Simulation summary

Si(CH3)2(OH)–OSiH3 + HF·H3O⁺ (aqueous Si–O cleavage, low-k OSG cluster model), with 3 extra waters treated explicitly, 1 mol L⁻¹ preassembled etchant, direct pathway involving no adduct by PBE0-D3(BJ)/SMD//B3LYP-D4 (remark: this method missed its lab check) → Gibbs energy of the transition state relative to the separated reactants (Si-F forms, Si-O breaks and 2 H transfers, 25 °C) 87.9 kJ/mol
aqueous oxidation of the Ge-Ge bond of GeH3-GeH3 (a cluster model of germanium) by peracetic acid, extra explicit H2O: 3, etchant: 1 mol/L, mechanism: one-step oxidation by PBE0-D3(BJ)/SMD//B3LYP-D4 (remark: this method missed its lab check) → Gibbs energy of the transition state relative to the separated reactants (2 Ge-O bonds form, Ge-Ge breaks, O-O breaks and H transfer, 25 °C) 132.7 kJ/mol